Computed values

v2-sregTM predicts that La₂Ir₃GaSi₄ in P4̄m2 has an average DOS within approximately ±0.2 eV of the Fermi level of 0.633 states/eV per atom.
HSE gives CaRh₂Sn₇ in I4/mmm an average DOS within approximately ±0.2 eV of the Fermi level of 0.341 states/eV per atom.
r²SCAN predicts that V3W3Sb2 in R32 has an average DOS within approximately ±0.2 eV of the Fermi level of 0.625 states/eV per atom.
r2SCAN+rVV10 predicts that Ir₃Au₅ in P4/mmm has an average DOS within approximately ±0.2 eV of the Fermi level of 1.225 states/eV per atom.
GGA-PBEsol predicts that Mn₃P₄ in Immm has an average DOS within approximately ±0.2 eV of the Fermi level of 0.574 states/eV per atom, a near-EF spin polarization of -0.07 % and a maximum local spin moment of 3.412 μ_B.
AM05 predicts that La₄SbP₂Se in P2/m has an average DOS within approximately ±0.2 eV of the Fermi level of 0.325 states/eV per atom.
r2SCAN+D3(BJ) predicts that PdNb2Se6 in C2/m (-1% biaxial strain in the (100) plane) has an average DOS within approximately ±0.2 eV of the Fermi level of 0.155 states/eV per atom, a strain energy Es of 1.586 meV per atom and an average in-plane stress (tensile positive) of -1.175 GPa.
LDA gives TiCoPtAl in I4̄m2 an average DOS within approximately ±0.2 eV of the Fermi level of 0.557 states/eV per atom and an average vF of 2.179 10⁵ m/s.
LDA predicts that Ti₄N₅ in I4/m (sheared by +3.6% between the [110] and [001] axes) has an average DOS within approximately ±0.2 eV of the Fermi level of 0.237 states/eV per atom.
HSE gives Pb₂CdTe₃ in I4/mmm an average DOS within approximately ±0.2 eV of the Fermi level of 0.101 states/eV per atom, an isotropic shear modulus μ (Hill approximation) of 23.23 GPa, an aggregate Young's modulus Y (VRH) of 58.78 GPa, a C11 of 67.70 GPa, a C12 of 36.83 GPa and a C13 of 15.49 GPa.
HSE predicts that Al₅N₂As₂Sb in R3m has an average DOS within approximately ±0.2 eV of the Fermi level of 0.047 states/eV per atom.
r²SCAN gives NiCu₆ in C2/m (uniaxial strain ∥ [010]: -0.75%) an average DOS within approximately ±0.2 eV of the Fermi level of 0.413 states/eV per atom, a strain energy Es of 0.289 meV per atom and a tension-positive uniaxial stress of -1.215 GPa.
r²SCAN gives Ba₂ZnAl in Imm2 (biaxially strained by -1.5% in the (100) plane) (remark: doubtful: the k-mesh, or the interpolation on it, may be too coarse) an average DOS within approximately ±0.2 eV of the Fermi level of 0.757 states/eV per atom, an average vF of 3.791 10⁵ m/s and a strain energy Es of 3.066 meV per atom.
v2-sregTM predicts that CoIr3Ge2 in P-6m2 (at 4 GPa) has an average DOS within approximately ±0.2 eV of the Fermi level of 0.593 states/eV per atom.
SCAN predicts that PbCdSn₂Se₄ in I4/mmm (lattice fixed to that of PbCdSn₂S₄) has an average DOS within approximately ±0.2 eV of the Fermi level of 0.065 states/eV per atom.
GGA-PBEsol predicts that ordered LaPd₂Ga₀.₅Al₁.₅ in P4̄m2 has an average DOS within approximately ±0.2 eV of the Fermi level of 0.695 states/eV per atom.